{"compound": "monoclinic ZrO2", "space_group": "P21/c", "system": "Ga on Zr's site next to Si on Zr's site, charge 0, spin 1/2, about C1 symmetry, nucleus: Zr with 7 O at 2.06 to 2.22 Å, 2.22 Å from the atom with the most spin", "method": "DD-PBE0 on HSE06 geometries", "remark": "a lower, rearranged state exists", "⁹¹Zr quadrupole coupling constant C_Q [MHz]": -46.8, "Voronoi spin population of the atom [electrons]": -0.012}